surface-chlorinated monoclinic HfO2(-111) (Cl coverage: 9.2 atoms/nm²), reaction Hf* + 4 Cl* + PEt3(g) → Hf vacancy + HfCl4(PEt3)(g) at a top Hf atom (originally bonded to 4 O and 3 Cl), 1.31 nm² cell / RPBE//r2SCAN+rVV10 (remark: not checked against measurements; includes the strain of a crowded layer; may include a rearrangement of the surface) / overall reaction energy per atom removed: -2.90 eV